{"compound": "Sc5S7", "space_group": "C2/m", "system": "(31-1) surface", "method": "PBEsol", "surface energy [J/m2]": 0.64}
{"compound": "hexagonal Laves phase YOs2", "method": "r2SCAN+rVV10", "compression modulus [GPa]": 231}
{"compound": "YMg32Rh31Si32", "space_group": "Cm", "method": "PBEsol", "net spin moment [μB/atom]": 0.00}
{"compound": "(0001)-oriented Fe4CoGe2 surface", "space_group": "R-3m", "method": "RPBE", "remark": "on (0001), nearest to Co", "DFT-RPBE NH3 dissociation barrier starting from the gas-phase molecule [eV]": 0.87, "DFT-RPBE NH3 dissociation barrier relative to the adsorbed molecule [eV]": 1.51, "DFT-RPBE transition state energy for dissociative chemisorption of NH3 [eV]": 0.87, "RPBE dissociative adsorption energy of NH3 (adjacent fragments) [eV]": 0.33}
{"compound": "LaYTe3", "space_group": "Cmcm", "method": "HSE06", "net spin moment [μB/atom]": 0.00}
{"compound": "Ag7CuAu8F32", "space_group": "I422", "method": "PBE0", "ρ [g/cc]": 6.72, "energy relative to competing phases [meV per atom]": 35}
{"compound": "(010)-oriented Bi4Te5S surface", "space_group": "Cm", "method": "the study of adsorption in HSE06 (starting from r2SCAN+rVV10's structures)", "adsorption energy E_ads of CO calculated with the HSE06 hybrid functional [eV]": -0.05}
{"compound": "La17Sc6WO36", "space_group": "P1", "method": "HSE06", "remark": "the magnetic order is undecided", "net spin moment [μB/atom]": 0.05}
{"compound": "gallium iodate", "space_group": "P63", "method": "r2SCAN", "modulus of rigidity (G) [GPa]": 20, "E [GPa]": 52}
{"compound": "stannite Cu2BeSnS4", "method": "r2SCAN, at 300 K with vibrations", "equilibrium volume at room temperature (r2SCAN + phonons) [Å3/atom]": 18.54}
{"compound": "chalcopyrite silver gallium telluride", "method": "r2SCAN", "electronic dielectric permittivity ε_el (r2SCAN meta-GGA)": 9.95, "lab value": "electronic permittivity 11 (chalcopyrite, along c)"}
{"compound": "Pb2MgTeO6", "space_group": "C2/m", "system": "(110) surface, another cut", "method": "r2SCAN+U", "remark": "may be polar", "surface energy [J/m2]": 1.45}